DFT results

According to HSE06, Li4Co3OF8 (Cm) (+2% biaxial strain in the (100) plane) has a maximum spin magnetic moment on a single atom of 2.667 Bohr magnetons.

According to PBEsol, N5 Sb3 (Cmcm, orthorhombic) has a cell volume per atom of 13.7 Å³ per atom.

At the r2SCAN level, Mo3Si5C8 (P3m1) (-0.75% biaxial strain in the (0001) plane) shows a lattice constant a of 3.079 Å, a lattice parameter c of 21.81 Å, a volumetric mass density of 4.863 g/cm^3, a mean NN distance of 1.911 Å, a d_min(Si–first shell) of 1.862 Å and a longest center-to-vertex distance in the Si coordination polyhedron of 1.954 Å.

At the PBE level, Ba2 S6 Ti1 V1 (P-3m1, trigonal) (under biaxial strain of +2% in the (0001) plane, other dimensions fixed) shows a net magnetization of 0.02 μB/atom.

At the PBEsol level, Ba2 O6 Sn1 Ta1 (P4/mmm, tetragonal) ((001) biaxial strain, ε = +1.2%) shows a (001) out-of-plane strain of -0.737 %.

According to PBE, ordered Mg0.8Hg0.2Te (Imm2, orthorhombic) has an electron band mass of 0.16 m_0.

According to r2SCAN, CuIn (P4/mmm) (started as Cmmm) has a cell volume per atom of 17.0 Å³ per atom.

At the PBE level, F4 Ga1 K1 (I-4m2, tetragonal) shows a Θ_D (elastic) of 204.7 K.

According to LDA, Al1 Ga1 In1 N3 (P3m1, trigonal) has a cell volume per atom of 12.2 Å³ per atom.

At the r2SCAN level, CsCl-type YZn ((111) biaxial strain, ε = -2%) shows a lowest zone-center optical phonon frequency (negative if imaginary) of 143.9 cm-1.

According to vdW-DF-C09, Br4 La1 Li1 (R-3m, rhombohedral) (remark: without LO-TO splitting) has a highest Γ-point phonon frequency of 275 cm-1.

At the LDA level, Br2 Cl1 Cs1 Pb1 (P4/mmm, tetragonal) ((110) biaxial strain, ε = -2%) shows a lattice constant a of 5.797 Å, a lattice parameter c of 5.400 Å, a volumetric mass density of 4.903 g/cm^3, a mean NN distance of 3.032 Å, a d_min(Cs–first shell) of 3.961 Å and a longest center-to-vertex distance in the Cs coordination polyhedron of 4.182 Å.

At the PBE level, Fe5TiO8 (R-3m) (remark: not the ground state; doubtful) shows a net magnetization of 1.57 μB/atom.

According to GW (G₀W₀@PBE), CuAu-ordered Ga0.5Al0.5N (under uniaxial strain of -2% in the [001] direction) has a computed energy band gap of 4.40 eV.

At the optB86b-vdW level, chalcopyrite ZnSnP2 (I-42d, tetragonal) (remark: doubtful: it includes the strain energy of another functional's geometry) shows a formation enthalpy of -0.19 eV atom⁻¹. In experiments on it, the formation enthalpy is -86.6 kJ/mol.

According to mBJ, ordered AlP0.5As0.5 (R3m, rhombohedral) has a hole effective mass m_h* harmonically averaged over directions of 0.344 m_0.

According to r2SCAN, anatase HfO2 (under biaxial strain of +1% in the (001) plane, other dimensions fixed) has a lowest zone-center optical phonon frequency (negative if imaginary) of 116.7 cm-1.

According to rev-vdW-DF2, Mo1 S2 Se2 W1 (P-6m2, hexagonal) (remark: doubtful) has a hole effective mass m_h* harmonically averaged over directions of 0.807 m_0.

At the PBEsol level, H6 Sr2 Zn1 (I4/mmm, tetragonal) (remark: without LO-TO splitting) shows a highest Γ-point phonon frequency of 1405 cm-1.

At the PBEsol level, Mg2 O3 Zn1 (Immm, orthorhombic) ((001) biaxial strain, ε = +1.5%) shows a low-frequency dielectric constant of 15.1.

According to PBE+D3(BJ), Cd1 Se1 (P3_221, trigonal) has a formation enthalpy of -0.49 eV atom⁻¹. Experiment gives Cd1 Se1 (P63mc) a formation enthalpy of -144.8 kJ/mol, or -0.7504 eV/atom.

According to PBEsol, Ca1 O6 Ru2 Zr1 (R32, rhombohedral) has a cell volume per atom of 10.8 Å³ per atom.

According to PET-OMat-S (machine-learned potential), Pt1 Zn2 (Fm-3m, cubic) has a cell volume per atom of 17.8 Å³ per atom.

At the rigid-ion Morse (force field) level, Sn2GeSiO8 (Cmmm) (-1% biaxial strain in the (010) plane) shows a ΔE vs. the undeformed cell of 4.484 meV per atom and an average in-plane normal stress (+ tensile, − compressive) of -7.085 GPa.